Calculated properties

trigonal Ga2In4P5As (space group P3m1)
functional: PET-OMAD-S (machine-learned potential)
remark: without LO-TO splitting
ω_max(Γ): 353 cm^-1

orthorhombic Pd5Si (space group Cmmm)
functional: PET-MAD-S 1.6 (machine-learned potential)
remark: without LO-TO splitting
ω_max(Γ): 355 cm^-1

cubic BeCu3O4 (space group P-43m)
functional: GGA-PBEsol
remark: without LO-TO splitting
ω_max(Γ): 722 cm^-1

orthorhombic Zr4N (space group Cmce)
functional: MACE-MPA-0 (machine-learned potential)
remark: without LO-TO splitting
ω_max(Γ): 486 cm^-1

trigonal Mo4Co3Ir3 (space group P3m1)
functional: MACE-MPA-0 (machine-learned potential)
remark: without LO-TO splitting
ω_max(Γ): 233 cm^-1

tetragonal Hf2FeCd (space group P4/mmm)
functional: PET-OMat-S (machine-learned potential)
remark: without LO-TO splitting
ω_max(Γ): 161 cm^-1

rhombohedral Mg2Y2Pt3 (space group R-3m)
functional: PET-OMat-S (machine-learned potential)
remark: without LO-TO splitting
ω_max(Γ): 280 cm^-1

orthorhombic Ag2CdGeS2Se2 (space group Fmm2)
functional: GGA-PBEsol
remark: without LO-TO splitting
ω_max(Γ): 339 cm^-1

cubic La3GeN (space group Pm-3m)
functional: PET-OMat-S (machine-learned potential)
remark: without LO-TO splitting
ω_max(Γ): 335 cm^-1

δ-VPO5, uniaxial strain ε = +2% along [001]
functional: r²SCAN
remark: without LO-TO splitting
ω_max(Γ): 1206 cm^-1

orthorhombic CsLaCdS3 (space group Cmcm)
functional: PET-MAD-S 1.6+D3(BJ) (machine-learned potential)
remark: without LO-TO splitting
ω_max(Γ): 284 cm^-1

trigonal ordered Sn1.25Si0.75C (space group P3m1)
functional: PET-OMat-S (machine-learned potential)
remark: without LO-TO splitting
ω_max(Γ): 891 cm^-1

rhombohedral Ta6C3N (space group R3)
functional: PET-MAD-S 1.6 (machine-learned potential)
remark: without LO-TO splitting
ω_max(Γ): 643 cm^-1

tetragonal Sr2RhZnN (space group P4/mmm)
functional: WC
remark: without LO-TO splitting
ω_max(Γ): 784 cm^-1

Co2Cu3Al3 (space group Pmmm)
functional: r²SCAN
remark: doubtful; without LO-TO splitting
ω_max(Γ): 336 cm^-1

orthorhombic ordered Ba0.5Ca0.5Mg2Sb2 (space group Cmmm)
functional: PET-OMAD-S (machine-learned potential)
remark: without LO-TO splitting
ω_max(Γ): 302 cm^-1

Au2PdSn4 (space group R-3m)
functional: PET-OMAD-S (machine-learned potential)
remark: without LO-TO splitting
ω_max(Γ): 182 cm^-1

monoclinic Au2CO3 (space group P21/m)
functional: r²SCAN
remark: without LO-TO splitting
ω_max(Γ): 1543 cm^-1

orthorhombic KCu2PSe4 (space group I222)
functional: SevenNet-l3i5 (machine-learned potential)
remark: without LO-TO splitting
ω_max(Γ): 362 cm^-1

Ga4Bi2SeS (space group I-4m2)
functional: SevenNet-0 (machine-learned potential)
remark: without LO-TO splitting
ω_max(Γ): 122 cm^-1

SnHgS2 (space group P-3m1)
functional: GGA-PBEsol
remark: without LO-TO splitting
ω_max(Γ): 340 cm^-1

hexagonal SiHBr3 (space group P63)
functional: rVV10
remark: without LO-TO splitting
ω_max(Γ): 2236 cm^-1

orthorhombic CaSr2PdO5 (space group Immm)
functional: PET-MAD-S 1.6 (machine-learned potential)
remark: without LO-TO splitting
ω_max(Γ): 720 cm^-1

orthorhombic CoNiAl2 (space group Amm2)
functional: PET-OMat-S (machine-learned potential)
remark: without LO-TO splitting
ω_max(Γ): 408 cm^-1

Hf4Co2NiIr (space group Pmm2)
functional: PET-OMat-S (machine-learned potential)
remark: without LO-TO splitting
ω_max(Γ): 209 cm^-1

tetragonal PbGe4S3Te2 (space group I4mm)
functional: GGA-PBEsol
remark: without LO-TO splitting
ω_max(Γ): 285 cm^-1

orthorhombic ordered Mg0.2Hg0.2Zn0.6Te (space group Imm2)
functional: PET-MAD-S 1.6 (machine-learned potential)
remark: without LO-TO splitting
ω_max(Γ): 293 cm^-1

La5As4Sb (space group I4/mmm)
functional: PET-OMat-S (machine-learned potential)
remark: without LO-TO splitting
ω_max(Γ): 165 cm^-1

monoclinic W3Ta7 (space group C2/m)
functional: PET-MAD-S 1.6 (machine-learned potential)
remark: without LO-TO splitting
ω_max(Γ): 162 cm^-1

PtPdNi3 (space group Imm2)
functional: EAM (force field)
remark: without LO-TO splitting
ω_max(Γ): 273 cm^-1

tetragonal AgInSiSe4 (space group I-4)
functional: GGA-PBEsol
remark: without LO-TO splitting
ω_max(Γ): 407 cm^-1

monoclinic Pb7S5Se2 (space group C2/m)
functional: GGA-PBEsol
remark: without LO-TO splitting
ω_max(Γ): 221 cm^-1